DFT results

## asymmetric tilt grain boundary in fcc Cu with tilt axis [111], θ = 49.1° and GB planes (0 1 -1)/(-4 5 -1)
r2SCAN + Landauer transport results
remark: this method missed its lab check; a form of nearly equal energy has another resistance
specific resistance: 0.197 fΩ m²
average probability that an electron coming from the (0 1 -1) grain is reflected: 19.0 %
average probability that an electron coming from the (-4 5 -1) grain is reflected: 18.4 %
Landauer G/A: 0.9496 ×10¹⁵ S/m²

## Σ5 (310)[001] symmetric tilt grain boundary in CsCl-type RuAl
r2SCAN + Landauer transport results
remark: this method missed its lab check on pure metals' clean boundaries; may not be converged
specific resistance: 2.38 fΩ m²
mean electron reflectivity: 75.7 %
Landauer G/A: 0.3176 ×10¹⁵ S/m²

## the fcc Cu(111) / B20 CoSi(001) junction, listed from the bottom up, matched at 14:4 surface cells, strained by up to 0.5%, each crystal's close-packed rows turned from the last one's by 8°
LDA + Landauer transport results
remark: the same calculation in r2SCAN missed its lab check on sharp joins of pure metals; an idealized interface; sensitive to the cell, as the crystal has few channels; its magnetic state is unsure
specific resistance: 21.5 fΩ m²
mean electron reflection probability for incidence from the lower Cu: 96.8 %
average reflection probability of electrons arriving from the overlying CoSi: 56.0 %
Landauer G/A: 0.03557 ×10¹⁵ S/m²

## the Σ9 (114)[1-10] symmetric tilt grain boundary in fcc Ag
LAK + Landauer transport results
remark: the same calculation in r2SCAN missed its lab check; a lower structure may exist; may depend on the cell's size
specific resistance: 0.102 fΩ m²
mean electron reflectivity: 8.18 %
Landauer G/A: 0.7993 ×10¹⁵ S/m²

## (413) twin plane boundary in C11b-phase WSi2
PBEsol with spin–orbit coupling + Landauer transport results
remark: the same calculation in r2SCAN missed its lab check on pure metals' clean boundaries; sensitive to the cell, as the crystal has few channels
specific resistance: 26.9 fΩ m²
mean electron reflectivity: 79.6 %
Landauer G/A: 0.02960 ×10¹⁵ S/m²

## Σ13 (431)[-111] symmetric tilt grain boundary in bcc Nb
r2SCAN + Landauer transport results
remark: this method missed its lab check
specific resistance: 0.557 fΩ m²
mean electron reflectivity: 51.1 %
Landauer G/A: 0.9171 ×10¹⁵ S/m²

## twin boundary in MoP (WC-type, twin plane (22-45))
r2SCAN + Landauer transport results
remark: this method missed its lab check on pure metals' clean boundaries
specific resistance: 1.95 fΩ m²
mean electron reflectivity: 58.1 %
Landauer G/A: 0.2980 ×10¹⁵ S/m²

## interface between fcc Rh(111) and WSi2(110) (space group C11b), bottom → top, 3:1 surface cells, ε_max = 1.7%, close-packed rows ∥
r2SCAN + Landauer transport results
remark: this method missed its lab check on sharp joins of pure metals; an idealized interface; sensitive to the cell, as the crystal has few channels; it has moments that may be an artifact
specific resistance: 10.1 fΩ m²
mean electron reflection probability for incidence from the lower Rh: 96.9 %
average reflection probability of electrons arriving from the overlying WSi2: 46.7 %
Landauer G/A: 0.07076 ×10¹⁵ S/m²

## bcc Mo(001) / Al-terminated CsCl-type RuAl(001) junction, bottom layer first, strain at most 2.8%, close-packed rows parallel
r2SCAN + Landauer transport results
remark: this method missed its lab check on sharp joins of pure metals; an idealized interface; it has moments that may be an artifact
specific resistance: 3.25 fΩ m²
mean electron reflection probability for incidence from the lower Mo: 80.9 %
average reflection probability of electrons arriving from the overlying RuAl: 81.3 %
Landauer G/A: 0.2496 ×10¹⁵ S/m²

## Al substituting for Sc at the asymmetric 35.4° grain boundary (1 -4 1)/(-11 -4 5) (Σ27) in L12 Al3Sc, lowest-energy of the configurations sampled, 0.94 antisite atoms nm⁻²
PBEsol + Landauer transport results
remark: the same calculation in r2SCAN missed its lab check on pure metals' clean boundaries
specific resistance: 1.62 fΩ m²
average probability that an electron coming from the (1 -4 1) grain is reflected: 48.7 %
average probability that an electron coming from the (-11 -4 5) grain is reflected: 47.7 %
Landauer G/A: 0.2971 ×10¹⁵ S/m²

## Al-rich APB on (1 0 0) with R = 1/2[1 -1 1] in CsCl-type OsAl
PBEsol + Landauer transport results
remark: the same calculation in r2SCAN missed its lab check on pure metals' clean boundaries
specific resistance: 2.89 fΩ m²
mean electron reflectivity: 78.4 %
Landauer G/A: 0.2715 ×10¹⁵ S/m²

## hcp Ru bicrystal boundary of symmetric tilt type, GB plane (11-28), tilt axis [1-100]
LAK + Landauer transport results
remark: the same calculation in r2SCAN missed its lab check
specific resistance: 0.754 fΩ m²
mean electron reflectivity: 57.0 %
Landauer G/A: 0.7551 ×10¹⁵ S/m²

## fcc Ir(111) / Si-terminated fluorite CoSi2(111) junction, listed bottom to top, common cell with 13:7 surface unit cells, peak strain 0.7%, successive crystals' close-packed directions rotated 5°
PBEsol + Landauer transport results
remark: the same calculation in r2SCAN missed its lab check on sharp joins of pure metals; an idealized interface
specific resistance: 1.38 fΩ m²
mean electron reflection probability for incidence from the lower Ir: 76.4 %
average reflection probability of electrons arriving from the overlying CoSi2: 46.5 %
Landauer G/A: 0.4450 ×10¹⁵ S/m²

## junction of two fcc Rh(111) electrodes with 3.6 Cl atoms per nm² between them, from bottom to top, no twist between close-packed directions, aligned leads
r2SCAN + Landauer transport results
remark: this method missed its lab check on sharp joins of pure metals; an idealized interface; it has moments that may be an artifact
specific resistance: 0.247 fΩ m²
mean electron reflectivity: 34.9 %
Landauer G/A: 1.414 ×10¹⁵ S/m²

## asymmetric 71° grain boundary (0 -1 1)/(2 -3 1) in δ-Ni2Si
LAK + Landauer transport results
remark: the same calculation in r2SCAN missed its lab check on pure metals' clean boundaries
specific resistance: 1.32 fΩ m²
average probability that an electron coming from the (0 -1 1) grain is reflected: 44.2 %
average probability that an electron coming from the (2 -3 1) grain is reflected: 46.6 %
Landauer G/A: 0.3449 ×10¹⁵ S/m²

## L12 Al3Sc(111) / about 5 Å of melt-quenched TiN / L12 Al3Sc(111) junction, mean of 3 small samples, listed from the bottom up, close-packed rows parallel, the two leads aligned
r2SCAN + Landauer transport results
remark: this method missed its lab check on sharp joins of pure metals; a learned potential made the glass; the film has reacted with the leads
specific resistance: 4.20 fΩ m²

## the Σ29 (423)[11-2] symmetric tilt grain boundary in bcc W
PBEsol with spin–orbit coupling + Landauer transport results
remark: the same calculation in r2SCAN missed its lab check
specific resistance: 1.63 fΩ m²
mean electron reflectivity: 56.0 %
Landauer G/A: 0.3437 ×10¹⁵ S/m²

## the bcc Ta(110) / fcc Cu(111) junction, listed from the bottom up, matched at 10:14 surface cells, strained by up to 1.6%, each crystal's close-packed rows turned from the last one's by 9°
PBEsol + Landauer transport results
remark: the same calculation in r2SCAN missed its lab check; an idealized interface
specific resistance: 0.807 fΩ m²
mean electron reflection probability for incidence from the lower Ta: 63.2 %
mean electron reflectance for downward incidence from the upper Cu: 41.7 %
Landauer G/A: 0.6498 ×10¹⁵ S/m²

## (21-34) twin boundary of HCP Os
LAK + Landauer transport results
remark: the same calculation in r2SCAN missed its lab check
specific resistance: 0.945 fΩ m²
mean electron reflectivity: 56.7 %
Landauer G/A: 0.6002 ×10¹⁵ S/m²

## hcp Re bicrystal boundary of symmetric tilt type, GB plane (11-24), tilt axis [1-100]
LAK + Landauer transport results
remark: the same calculation in r2SCAN missed its lab check
specific resistance: 1.19 fΩ m²
mean electron reflectivity: 60.2 %
Landauer G/A: 0.5063 ×10¹⁵ S/m²

## (413) twin plane boundary in C11b-phase MoSi2
LAK + Landauer transport results
remark: the same calculation in r2SCAN missed its lab check on pure metals' clean boundaries; sensitive to the cell, as the crystal has few channels
specific resistance: 35.5 fΩ m²
mean electron reflectivity: 79.6 %
Landauer G/A: 0.02240 ×10¹⁵ S/m²

## fcc Cu(111) / 4 atomic planes of W2N (fcc metal with ordered N in half of its octahedral holes)(001) / fcc Cu(111) junction, stack listed bottom to top, 10:3:10 surface unit cells, maximum strain 1.4%, twist between close-packed rows of successive crystals 14° then 14°, leads twinned
PBEsol + Landauer transport results
remark: the same calculation in r2SCAN missed its lab check on sharp joins of pure metals; an idealized interface
specific resistance: 2.03 fΩ m²
mean electron reflectivity: 69.3 %
Landauer G/A: 0.3417 ×10¹⁵ S/m²

## (110)/(110) interface of body-centered cubic molybdenum and CsCl-type NiAl, listed bottom to top, common cell with 6:4 surface unit cells, peak strain 2.5%, successive crystals' close-packed directions rotated 16°
r2SCAN + Landauer transport results
remark: this method missed its lab check on sharp joins of pure metals; an idealized interface
specific resistance: 1.67 fΩ m²
mean electron reflection probability for incidence from the lower Mo: 65.5 %
average reflection probability of electrons arriving from the overlying NiAl: 63.4 %
Landauer G/A: 0.3868 ×10¹⁵ S/m²

## bcc Mo(110) metal-to-metal contact with an interfacial layer of melt-quenched MoO2, ca. 4 Å thick, arithmetic mean of 3 small samples, bottom-up order, close-packed directions of the two crystals parallel
r2SCAN + Landauer transport results
remark: this method missed its lab check on sharp joins of pure metals; a learned potential made the glass; the film has reacted with the leads
specific resistance: 3.53 fΩ m²